V2Sn [I4/mmm, #139], (1 1 0) surface plane, 4.6 Å thin film; HSE06 hybrid DFT (remark: doubtful: it includes the strain energy of another functional's geometry); surface energy: 1.46 J/m2
Mg2CdZn2Te5 [I-4m2], (100) surface, 8.9 Å film; HSE06 hybrid DFT; ⟨d_NN⟩: 2.681 Å; film thickness (nucleus to nucleus): 7.207 Å; shortest interatomic distance: 2.612 Å